First-principles data

LaSn2TaO6 (R-3)
functional: PBE0@PBE
theoretical lowest direct band-gap energy E_dir: 4.634 eV

YbBr2 (ytterbium(II) bromide) (P-3m1, trigonal)
functional: HSE06+D3
remark: doubtful: two programs disagree under rVV10; 4f levels left out
theoretical lowest direct band-gap energy E_dir: 5.787 eV
direction-averaged hole mass mh (harmonic mean): 1.125 m_0

YWN3 (C2/c)
functional: HSE06
theoretical lowest direct band-gap energy E_dir: 3.518 eV

Cd3MgS3Te (P3m1), at 4 GPa
functional: TPSSh
theoretical lowest direct band-gap energy E_dir: 1.030 eV

LaYO3 (R-3), +1.5% biaxial strain in the (11-20) plane
functional: DD-PBE0
theoretical lowest direct band-gap energy E_dir: 6.665 eV

KSbF6 (potassium hexafluoroantimonate(V)) (R-3, rhombohedral), lattice parameters set to KUF6 values
functional: HSE06
theoretical lowest direct band-gap energy E_dir: 7.528 eV
C11: 11.75 GPa
C12: 12.74 GPa
C13: 4.81 GPa
C33: 3.91 GPa
C44: 5.18 GPa

SrAgTeCl (P4/nmm, tetragonal)
functional: HSE06
theoretical lowest direct band-gap energy E_dir: 2.262 eV
direction-averaged hole mass mh (harmonic mean): 0.535 m_0

SnPtO4 (P2/m, monoclinic)
functional: DD-RSH-CAM
theoretical lowest direct band-gap energy E_dir: 2.311 eV